Crystal & System & Method & Result \\
\hline
[MoO₂(C₆H₄O₂)(OH)(H₂O)]⁻ dissolved in water & distorted octahedral, singlet, ligand bound by 2 phenolic O; ligand, in any protonation state: catecholate & B3LYP-D4/C-PCM with no outer waters & d(O–H) of the most positively charged hydrogen 0.970 angstrom; vibrational zero-point energy 341.0 kJ mol⁻¹; coordination number of Mo 6 \\
[ScF₂(H₂O)₄]⁺ in aqueous solution & octahedral, singlet & B3LYP-D4/C-PCM with no outer waters & d(O–H) of the most positively charged hydrogen 0.971 angstrom; vibrational zero-point energy 261.1 kJ mol⁻¹; coordination number of Sc 6 \\
aqueous [Cu(CH5N)(H2O)3]⁺ & roughly seesaw, singlet, ligand bound by 1 amine N; ligand, in any protonation state: methylamine & B3LYP-D4/C-PCM with no outer waters & d(O–H) of the most positively charged hydrogen 0.970 angstrom; vibrational zero-point energy 360.7 kJ mol⁻¹; coordination number of Cu 4 \\
aqueous [PO₃(OH)]²⁻ ion & tetrahedral, singlet & B3LYP-D4/C-PCM with no outer waters & d(O–H) of the most positively charged hydrogen 0.970 angstrom; vibrational zero-point energy 65.9 kJ mol⁻¹; coordination number of P 4 \\
[Cu(C₄H₅NO₄)(H₂O)]⁻ dissolved in water & distorted T-shaped, singlet, ligand bound by 1 amine N and 1 carboxyl O; ligand, in any protonation state: iminodiacetate & B3LYP-D4/C-PCM with no outer waters & d(O–H) of the most positively charged hydrogen 0.970 angstrom; vibrational zero-point energy 327.4 kJ mol⁻¹; coordination number of Cu 3 \\
aqueous [VO2Cl2(OH)]²⁻ & trigonal bipyramidal, singlet & B3LYP-D4/C-PCM with no outer waters & d(O–H) of the most positively charged hydrogen 0.970 angstrom; vibrational zero-point energy 55.1 kJ mol⁻¹; coordination number of V 5 \\
aqueous [WO2F(OH)(H2O)2] & distorted octahedral, singlet & B3LYP-D4/C-PCM with no outer waters & d(O–H) of the most positively charged hydrogen 0.972 angstrom; vibrational zero-point energy 185.5 kJ mol⁻¹; coordination number of W 6 \\
aqueous [VO(O₂)₂(OH)]²⁻ ion & roughly pentagonal pyramidal, singlet, ligand bound by 4 O; ligand, in any protonation state: peroxide & B3LYP-D4/C-PCM with no outer waters & d(O–H) of the most positively charged hydrogen 0.968 angstrom; vibrational zero-point energy 72.5 kJ mol⁻¹; coordination number of V 6 \\
aqueous [Ti(C2H3O2)(OH)3(H2O)] & distorted octahedral, singlet, ligand bound by 2 carboxyl O; ligand, in any protonation state: acetate & B3LYP-D4/C-PCM with no outer waters & d(O–H) of the most positively charged hydrogen 0.971 angstrom; vibrational zero-point energy 296.7 kJ mol⁻¹; coordination number of Ti 6 \\
aqueous [Ge(HO₂)₂(OH)₄]²⁻ ion & octahedral, singlet, ligand bound by 2 O, protonated at O ×2; ligand, in any protonation state: peroxide & B3LYP-D4/C-PCM with no outer waters & d(O–H) of the most positively charged hydrogen 0.969 angstrom; vibrational zero-point energy 229.9 kJ mol⁻¹; coordination number of Ge 6 \\
[Al(C₂H₄NO₂)(OH)(H₂O)₃]⁺ in aqueous solution & octahedral, singlet, ligand bound by 1 amine N and 1 carboxyl O; ligand, in any protonation state: glycinate & B3LYP-D4/C-PCM with no outer waters & d(O–H) of the most positively charged hydrogen 0.972 angstrom; vibrational zero-point energy 421.4 kJ mol⁻¹; coordination number of Al 6 \\
[Zn(H₃SiO₄)(H₂O)₅]⁺ in aqueous solution & octahedral, singlet, ligand bound by 1 O, protonated at O ×3; ligand, in any protonation state: silicate & B3LYP-D4/C-PCM with no outer waters & d(O–H) of the most positively charged hydrogen 0.971 angstrom; vibrational zero-point energy 447.2 kJ mol⁻¹; coordination number of Zn 6 \\
aqueous [Zr(C2H5O2)(OH)3(H2O)] & distorted octahedral, singlet, ligand bound by 1 alcohol O and 1 alcohol OH, protonated at coordinated alcohol O; ligand, in any protonation state: ethylene glycol & B3LYP-D4/C-PCM with no outer waters & d(O–H) of the most positively charged hydrogen 0.971 angstrom; vibrational zero-point energy 356.9 kJ mol⁻¹; coordination number of Zr 6 \\
aqueous-phase [CeF₃(H₂O)₃] & distorted octahedral, doublet & B3LYP-D4/C-PCM with no outer waters & d(O–H) of the most positively charged hydrogen 0.971 angstrom; vibrational zero-point energy 189.9 kJ mol⁻¹; coordination number of Ce 6 \\
[Fe(H₂O)₆]³⁺(aq) & octahedral, sextet & B3LYP-D4/C-PCM with no outer waters & d(O–H) of the most positively charged hydrogen 0.974 angstrom; vibrational zero-point energy 389.2 kJ mol⁻¹; coordination number of Fe 6 \\
aqueous [Ta(C3H7NO2)(OH)5] & octahedral, singlet, ligand bound by 1 carboxyl O, protonated at amine N; ligand, in any protonation state: β-alaninate & B3LYP-D4/C-PCM with no outer waters & d(O–H) of the most positively charged hydrogen 0.969 angstrom; vibrational zero-point energy 462.7 kJ mol⁻¹; coordination number of Ta 6 \\